First-principles data

At the r2SCAN, for the best-conducting or the mean polarisation level, Pm₂SCl₂ (#166) (remark: above a zero of ε1 at 2.43 eV that is too damped to count) shows an energy of the lowest-lying plasmon mode for the most conducting or the mean polarization of 3.25 eV. According to r²SCAN, HfZr₃N (#31) has a net magnetization of 0.00 μB per atom. According to r²SCAN, the (150) surface of Sr2Pt4In3 (Cmce) has an E_surf of 0.90 J/m^2. According to r²SCAN, the (101) surface of Pd4Cu3 (C2/m) has a work function of 4.86 eV. According to r2SCAN, from the Fermi surface, Y4CoGa3 (Pmm2) has an average plasma frequency of 2.62 eV. At the r2SCAN+rVV10 level, luzonite-type InGa₃P₄ (331) (remark: may be polar) shows an E_surf of 1.17 J/m^2. According to the bands' velocities (r2SCAN, with PBEsol's spin-orbit correction), ThCoGe2 (Cmcm) has a Drude plasma frequency from r2SCAN, SOC-corrected where applicable of 3.87 eV. According to r²SCAN, Nb₂Co₃Si Laves phase has a vF (rms) of 1.69 10⁵ m/s, an unscreened plasma frequency along a of 2.28 eV, a ħω_p,b of 2.28 eV and an unscreened plasma frequency along c of 2.65 eV. According to r²SCAN, LiBa₂Fe₂N₃ (#15) has a calculated density of 5.26 g/cm³, an energy relative to the most stable decomposition products of -58 meV atom⁻¹ and an E_coh of 4.32 eV per atom. According to the Boltzmann equation for a metal (r2SCAN, scaled by Ziman's formula, with PBEsol's spin-orbit correction), HfAs (#225) (spin-orbit: if heavy) has an electron-phonon resistivity at 77 K in the Ziman approximation of 10.70 uOhm cm. At the Boltzmann equation in r2SCAN level, Th₂(CN₂)N₂ (#164) (temperature: 300) shows an isotropic average of the lattice thermal conductivity at 300 K at the r2SCAN level of 8.5 W m⁻¹ K⁻¹, a smallest eigenvalue of the κL tensor at 300 K (r2SCAN-BTE) of 3.84 W m⁻¹ K⁻¹, a highest-to-lowest directional ratio of lattice thermal conductivity κl at 300 K obtained by solving the BTE with r2SCAN force constants of 2.82, an average phonon linewidth-to-frequency ratio at 300 K from the Boltzmann transport equation with r2SCAN of 2.75 % and a ratio of coherence conductivity κc to total lattice thermal conductivity κL at 300 K (BTE with the r2SCAN functional) of 1.46 %. At the r²SCAN level, Sc2Te3 (R-3c) shows a calculated density of 5.14 g/cm³, an energy relative to the most stable decomposition products of 36 meV atom⁻¹ and an E_coh of 4.38 eV per atom. As measured, Sc2Te3 (hexagonal) has a density of 5.29 g/cm³ (298 K). As measured, Sc2Te3 (phase not stated) has a cohesive energy of 4.38 eV per atom (heats of formation).